First-principles data

Q: What does MACE-MPA-0 (machine-learned potential) give for a 2D slab of niobium disulfide (remark: doubtful: it includes the strain energy of another functional's geometry)?
A: The heat of formation is -0.98 eV/atom.

Q: What does RPBE give for hexagonal InAlO3 (space group P6_3/mmc, #194)?
A: The theoretical band gap is 2.48 eV.

Q: What does PET-MAD-S 1.6 (machine-learned potential) give for trigonal Y2Nb2N4SeS (space group P3m1, #156) (superlattice with a 2 + 2 repeat)?
A: The heat of formation is -1.60 eV/atom.

Task: estimate the GW (G₀W₀@PBEsol) result for In2AlAs3 (space group P3m1).
Answer: theoretical band gap 0.80 eV

Q: What does r2SCAN give for CsLuSe2 (space group R-3m)?
A: The heat of formation is -1.95 eV/atom.

Task: estimate the r2SCAN result for tetragonal Ru2IrNi (space group I4/mmm, #139).
Answer: density of states within about 0.4 eV of the Fermi energy 1.293 states/eV per atom

Task: estimate the r²SCAN+D3(BJ) result for monoclinic Hf2S2TeSe (space group Cm, #8) (superlattice with a 1 + 1 repeat).
Answer: mean bond length at the Se site for 3-fold coordination 2.649 Å and mean bond length at the Te site for 3-fold coordination 2.870 Å

Q: What does r2SCAN give for CdMg3S4 (space group Cm)?
A: The mh* (harmonic average over directions) is 0.972 mₑ.

Q: What does LDA give for orthorhombic Fe2NiB3 (space group Cmcm, #63)?
A: The net spin moment is 0.17 μB/atom.

In experiments on AlAs (F-43m), the bulk modulus is 77.2 GPa.
Q: What does r2SCAN give for aluminum arsenide?
A: The bulk elastic modulus is 77 GPa.

Q: What does PBE+D3 give for a 2D slab of indium monoselenide (bilayer, 180° twist, Se above a hollow site)?
A: The E_vac − E_VBM is 5.60 eV.

Q: What does TPSS give for a 2D slab of tungsten ditelluride (bilayer, 0° twist, Te atop Te)?
A: The electron affinity χ is 3.62 eV.

Task: estimate the MACE-MPA-0 (machine-learned potential) result for VCrMo2N4 (space group P-3m1) (1 + 1 superlattice).
Answer: bulk elastic modulus 384 GPa

Task: estimate the PET-OMAD-S (machine-learned potential) result for CsRbCu2S4 (space group Amm2) (3 + 3 superlattice).
Answer: volume per atom 32.4 Å³ per atom

Task: estimate the PET-OMat-S (machine-learned potential) result for cubic CsRbSnCl6 (space group F-43m, #216) (superlattice with a 1 + 1 repeat).
Answer: volume per atom 33.2 Å³ per atom

Q: What does PET-MAD-S 1.6+D3(BJ) (machine-learned potential) give for tetragonal Mg2ZnCdTe4 (space group P-4m2, #115) (superlattice with a 3 + 3 repeat)?
A: The volume per atom is 32.0 Å³ per atom.